Simulation summary

At the r2SCAN level, the Σ27 (552)[1-10] symmetric tilt grain boundary in fcc Rh shows a largest interstitial void radius, measured to the nearest nucleus of 2.06 angstrom.
At the r²SCAN+rVV10 level, an adatom of H on free-standing monolayer WS2 (2H) under 2% biaxial compression (remark: not checked against measurements) shows a binding energy of the free neutral atom to the sheet (positive if bound) of 0.43 eV.
At the r²SCAN+rVV10 level, single Sn atom on free-standing monolayer 1H-WSe$_2$ with one Se of the top layer substituted by O (remark: this method missed its lab check) shows a depth of the deepest binding site below the free-atom energy (positive if bound) of 1.15 eV, a transition-state energy relative to the isolated atom, for passage through the sheet of 3.82 eV, an adsorption energy at the most stable site relative to bulk Sn, negative if more stable than the bulk of 2.24 eV, an energy relative to bulk Sn at the transition state for passing through of 7.21 eV, an energy relative to an adatom on the pristine sheet at its deepest site of -0.16 eV and a transition-state energy of through-layer migration, adatom on the pristine layer as reference of 4.80 eV.
At the r²SCAN+rVV10 level, tetrakis(dimethylamido)molybdenum adsorbed on a full inhibitor layer of acetylacetone (enol) (bound by Hacac → C5H7O2* + ½ H2; 3.4 per nm²), less one molecule per cell, on bare (100) face of TiN (supercell area of 1.78 nm²) (remark: not checked against measurements) shows a ΔE$_{ads}$ for the molecularly adsorbed state (negative = stable) of -0.69 eV.
At the HSE06-D3(BJ)//r²SCAN+rVV10 level, the reaction O-H* + Mo(NMe2)4 → O-Mo(NMe2)3* + HNMe2 (Mo(NMe2)4 = tetrakis(dimethylamido)molybdenum) on amorphous Al$_2$O$_3$ with 7.2 OH/nm² (supercell area of 1.11 nm²) (remark: not checked against measurements; one patch of a glass that a learned potential made; the slab has a lower form) shows an overall reaction energy, separated reactants to separated products of -0.81 eV and a ΔE, separated reactants → separated products, annealed surface of -1.35 eV.
At the r²SCAN+rVV10 level, Ge-substituted Pbca Hf$_{0.5}$Zr$_{0.5}$O$_2$ (antipolar orthorhombic), Ge/(all cations) = 6.25% (polar-phase (111) in-plane lattice, ε$_∥$ = +1%, this phase in its lowest-energy epitaxial orientation, single quasirandom Hf$_{15}$Zr$_{15}$Ge$_2$O$_{64}$ supercell) (remark: not checked against measurements) shows an energy difference from the polar Pca2_1 film, E − E$_{film}$(Pca2_1) of 26.9 meV per formula unit.
At the r2SCAN level, fluorine interstitial defect in a-In-Ga-O, In/Ga = 1/1 (fluoride site in the -1 state, F bound to 3 In (2.17, 2.24, 2.33 Å), E$_F$ at the CB edge, vs. ½F$_2$) (remark: a learned potential made the glass; not checked against measurements; one site in one model) shows a formation energy in charge state -1 of -2.87 eV.
According to r2SCAN, the (312) twinning boundary of C11b WSi$_2$ (remark: not checked against measurements) has a GBE of 2.113 J m-2 and an excess volume per unit area of 0.36 angstrom.
At the harmonic transition-state theory on r²SCAN+rVV10//rev-vdW-DF2 level, the reaction CH2CHCH2* → CH2CHCH* + H* on Si-terminated IrSi(011) (axes b < a < c) (remark: the same calculation in rev-vdW-DF2 missed its lab check on barriers) shows a log10 of the forward rate coefficient in s⁻¹ at 200 °C of 1.7, a log10 of the forward rate coefficient in s⁻¹ at 300 °C of 3.7, a log10 of the forward rate coefficient in s⁻¹ at 400 °C of 5.0 and a log10 of the reverse rate constant in s⁻¹ at 300 °C, per site at unit coverages of 3.3.
At the HSE06 ΔSCF level, an Al atom (bonded to 1 O at 1.72 Å and 3 N at 1.81 to 1.94 Å; 0.8 Å into the amorphous Si3N4 from the interface) in a stack of all-amorphous Al$_2$O$_3$-on-Si$_3$N$_4$ stack (remark: atoms' shifts narrowly missed their lab check; one small model of the interface; the frozen core made Al's shifts 12% off in test molecules; the band offset between the layers probably has the wrong sign) shows an Al 2p chemical shift from the average binding energy in the bulk-like region of the amorphous Al$_2$O$_3$ of -1.72 eV.
At the scalar-relativistic r²SCAN level, an isolated pair of neutral Ne and Cu atoms (lowest electronic state found, spin-unrestricted) shows a ⟨S^2⟩ at 1.6 Å separation of 0.75, a ⟨S^2⟩ at 1.8 Å separation of 0.75, a ⟨S^2⟩ at 2 Å separation of 0.75, a ⟨S^2⟩ at 2.2 Å separation of 0.75, a ⟨S^2⟩ at 2.4 Å separation of 0.75 and a ⟨S^2⟩ at 2.6 Å separation of 0.75.
At the PBEsol level, the polar orthorhombic Pca21 phase of HfO$_2$ in which aluminum replaces 6.25% of the cations, filling consecutive cation planes normal to c one at a time, and 1.56% of the oxygen atoms are removed for charge balance (stress-free Hf$_{30}$Al$_2$O$_{63}$ cell, monodomain, 1 = long axis, 3 = polarization direction with fluorite as the nonpolar reference) (remark: not checked against measurements) shows a piezoelectric tensor element e33 of -1.31 C/m², a piezoelectric tensor element e31 of -1.83 C/m², a piezoelectric tensor element e32 of -1.33 C/m², a piezoelectric tensor element e15 of -0.28 C/m² and a piezoelectric tensor element e24 of 0.64 C/m².